Calculated properties

CoHfSi(100) [I4/mmm], 9.2 Å thick
functional: r²SCAN
mean NN distance: 2.414 Å
film thickness (nucleus to nucleus): 7.590 Å
shortest interatomic distance: 2.279 Å

La$_{5}$As$_{4}$Sb [C2/m]
functional: MACE-MPA-0 (machine-learned potential)
ΔE$_{f}$: -1.50 eV atom⁻¹

NH4At [P-43m], (110) surface, 12.3 Å film
functional: SG4
calculated E$_{g}$^dir: 2.338 eV

Cs4CrSe2S2 [C2]
functional: PBEsol
remark: doubtful
orientationally averaged effective hole mass (harmonic average): 2.231 m_e

AgMg$_{3}$Ba$_{2}$ [R$\bar{3}$m], Zr replacing Ba, 1 out of 8
functional: r²SCAN
DOS within ~0.4 eV of E$_{F}$: 0.833 states/eV per atom

AgSrSbSe$_{3}$ [P2$_{1}$/m]
functional: PBEsol
electron band mass: 0.22 m_e

Fe$_{3}$ZrB$_{2}$ [P6/mmm]
functional: PBEsol+SOC
DOS within ~0.4 eV of E$_{F}$: 0.836 states/eV per atom
largest local magnetic moment (spin contribution): 0.909 μB
maximum on-site orbital magnetic moment (absolute value): 0.041 μB

AgYS$_{2}$ [P3m1]
functional: vdW-DF3-opt1
calculated band gap: 2.06 eV

Ca2CrTaO6 [C2/m], neutral Cr vacancy, 40-atom cell
functional: r²SCAN
remark: not the ground state
avg. 1NN radial relaxation around the defect (+ outward, − inward): 0.105 Å
max. displacement of host atoms: 0.351 Å

alpha-molybdenum diboride [P6/mmm], neutral C interstitial defect, Mo-rich limit, 24-atom supercell
functional: r²SCAN
E$_{form}$: 4.59 eV

Ga$_{5}$CuPd$_{6}$ [P2/m]
functional: r²SCAN
ΔE$_{f}$: -0.54 eV atom⁻¹

magnesium tantalate [P4$_{2}$/mnm], Cu replacing Mg, 1 out of 4
functional: r²SCAN
lattice parameter a: 4.725 Å
lattice parameter c: 9.188 Å
average bond length at the dopant site (6 nearest neighbors): 2.103 Å
relative change in volume per atom: 0.007 %

Cu$_{4}$RhTa [F$\bar{4}$3m]
functional: TM
DOS within ~0.4 eV of E$_{F}$: 0.414 states/eV per atom

MgRb$_{2}$CsBr$_{5}$ [Immm]
functional: MACE-MPA-0 (machine-learned potential)
remark: without LO-TO splitting
ω$_{max}$(Γ): 170 cm⁻¹

InZn$_{4}$Ni$_{5}$ [P4/mmm], neutral missing Ni atom (site 3 of 3), supercell size: 40 atoms, reference: pure elements
functional: r²SCAN
E$_{form}$: 0.36 eV

ZrTeS$_{4}$, Nb replacing Te in a sheet, 1 out of 6
functional: HSE06
net spin magnetization integrated over the cell: 1 μB
largest local magnetic moment (spin contribution): 0.671 μB

Cu$_{2}$NaH$_{2}$Se$_{2}$O$_{10}$ [C2/m], neutral missing O atom (site 2 of 4), supercell of 34 atoms
functional: MS-B86bl
calculated maximum gap around the Fermi energy: 1.509 eV
calculated energy of the lowest unoccupied state relative to the highest occupied state: 0.000 eV

Bi2Sb6Te9S3 [Pm]
functional: r²SCAN
remark: doubtful: it includes the strain energy of another functional's geometry
ΔE$_{f}$: -0.15 eV atom⁻¹

NaIBr$_{2}$(11$\bar{2}$0) [P6$_{3}$/mmc], 11.5 Å thick
functional: r²SCAN
specific surface energy: 0.12 J/m2

CaLa2Pt2PdSn3 [Amm2], (110) surface, 7.9 Å film
functional: vdW-DF2
calculated band gap: 0.00 eV

Cu$_{2}$C$_{3}$S$_{3}$ [P$\bar{1}$], Si replacing C (site 3 of 3), 1 out of 12
functional: PET-OMAD-S (machine-learned potential)
ΔE$_{sub}$: 0.70 eV

Pd$_{2}$PtCo$_{3}$, (100) thin film, roughly 11 angstroms thick, using the ordered phase's crystallographic axes, outermost palladium atoms replaced by iridium
functional: HISS
DOS within ~0.2 eV of E$_{F}$: 0.232 states/eV per atom
spin polarization ratio near the Fermi energy: 8.81 %
largest local magnetic moment (spin contribution): 2.478 μB

Ru$_{3}$Nb$_{2}$Ca [P4/mmm]
functional: r2SCAN+SOC
DOS within ~0.4 eV of E$_{F}$: 0.603 states/eV per atom

Nb$_{5}$HfC$_{4}$(100) [C2/m], 13.2 Å thick
functional: r²SCAN
DOS within ~0.2 eV of E$_{F}$: 0.528 states/eV per atom